Crystal & Symmetry & Functional & Result \\
\hline
Li$_4$BiCoO$_6$ & C2 & r²SCAN+U & mean net atomic charge of Li from Bader analysis 0.90 e; mean net atomic charge of Bi from Bader analysis 2.53 e; mean net atomic charge of Co from Bader analysis 1.48 e; mean net atomic charge of O from Bader analysis -1.27 e \\
FePd$_9$Al$_2$ & P4/mmm & r²SCAN & mean net atomic charge of Fe from Bader analysis 0.85 e; mean net atomic charge of Pd from Bader analysis -0.48 e; mean net atomic charge of Al from Bader analysis 1.74 e \\
C$_{15}$H$_{18}$O$_3$S & P2$_1$ & r²SCAN+rVV10 & mean net atomic charge of C from Bader analysis 0.03 e; mean net atomic charge of H from Bader analysis 0.05 e; mean net atomic charge of O from Bader analysis -1.32 e; mean net atomic charge of S from Bader analysis 2.62 e \\
AgCu$_6$VMo$_5$O$_{24}$ & P1 & r²SCAN+U & mean net atomic charge of Ag from Bader analysis 0.81 e; mean net atomic charge of Cu from Bader analysis 1.34 e; mean net atomic charge of V from Bader analysis 2.28 e; mean net atomic charge of Mo from Bader analysis 2.78 e; mean net atomic charge of O from Bader analysis -1.04 e \\
In$_5$Ga$_4$Sn & Cm & r²SCAN & mean net atomic charge of In from Bader analysis 0.11 e; mean net atomic charge of Ga from Bader analysis -0.11 e; mean net atomic charge of Sn from Bader analysis -0.13 e \\
AsCl5 & Pmmn & r²SCAN+rVV10 & mean net atomic charge of As from Bader analysis 1.90 e; mean net atomic charge of Cl from Bader analysis -0.38 e \\
Y$_2$ScTe & Amm2 & r²SCAN+rVV10 & mean net atomic charge of Y from Bader analysis 0.98 e; mean net atomic charge of Sc from Bader analysis -0.14 e; mean net atomic charge of Te from Bader analysis -1.81 e \\
Rb$_4$InGe$_3$Br$_{12}$ & Im$\bar{3}$m & r²SCAN+rVV10 & mean net atomic charge of Rb from Bader analysis 0.89 e; mean net atomic charge of In from Bader analysis 1.15 e; mean net atomic charge of Ge from Bader analysis 0.98 e; mean net atomic charge of Br from Bader analysis -0.64 e \\
GdIr4B4 & P42/n & r²SCAN & mean net atomic charge of Gd from Bader analysis 1.77 e; mean net atomic charge of Ir from Bader analysis -0.60 e; mean net atomic charge of B from Bader analysis 0.16 e \\
Mg$_{12}$Ag$_6$Al & R$\bar{3}$ & r²SCAN & mean net atomic charge of Mg from Bader analysis 1.38 e; mean net atomic charge of Ag from Bader analysis -2.17 e; mean net atomic charge of Al from Bader analysis -3.53 e \\
Rb$_2$U$_2$ZrSe$_6$ & C2/m & r²SCAN+rVV10 & mean net atomic charge of Rb from Bader analysis 0.81 e; mean net atomic charge of U from Bader analysis 1.85 e; mean net atomic charge of Zr from Bader analysis 1.98 e; mean net atomic charge of Se from Bader analysis -1.22 e \\
C$_4$H$_{14}$Na$_2$O$_9$S$_4$ & Pc & r²SCAN+rVV10 & mean net atomic charge of Na from Bader analysis 0.90 e; mean net atomic charge of H from Bader analysis 0.31 e; mean net atomic charge of C from Bader analysis -0.12 e; mean net atomic charge of O from Bader analysis -1.37 e; mean net atomic charge of S from Bader analysis 1.67 e \\